Computed values

LDA predicts that Ga2Al3As2SbP2 [Cm] (remark: doubtful) has an effective mass of electrons of 0.36 m_0.

PBE predicts that a 2D sheet of monoclinic HfSSe [Cm, No. 8] (2-layer stack) (remark: doubtful) has an effective mass of electrons of 0.37 m_0.